{"compound": "WSi₂", "space_group": "I4/mmm", "system": "(001) surface plane, outer planes as cut: W/Si/Si/W at depths of 0.0/1.3/2.6/3.9 Å, axes: 3.2 × 3.2 × 7.9 Å", "method": "RPBE//rev-vdW-DF2", "remark": "not checked against measurements", "surface energy (at mid-range chemical potentials) [J/m2]": 4.1}
{"compound": "2H-MoS₂", "space_group": "P6₃/mmc", "system": "point defect Ru_Mo", "method": "r²SCAN+rVV10 with HSE06 band edges", "remark": "a charge may not be stable", "highest stable charge [e]": 2}
{"compound": "bare Cu(111)", "system": "band of the bend of NH bonded to C and two Cu (the 3rd highest in wavenumber of 4 such; one mode per cell) at the reacting site after the step aniline → NHPh* + H* (aniline dissociates at a bond to H), 0.9 nm² cell", "method": "rev-vdW-DF2", "remark": "such values missed their lab check in r2SCAN+rVV10; the product may have lower forms", "harmonic wavenumber [cm-1]": 517}
{"compound": "vacant oxygen site near the boundary between the Al₂O₃ overlayer and arsenic-terminated In₀.₅Ga₀.₅As(001)", "system": "4.1 Å into the amorphous Al2O3 from interface 1, the upper As-terminated (001) face of In0.5Ga0.5As against Al2O3, at a site bonded to 3 Al", "method": "TASK", "remark": "one site in one model; shallow levels aren't counted", "stable charge across the gap of In0.5Ga0.5As [e]": 0.00}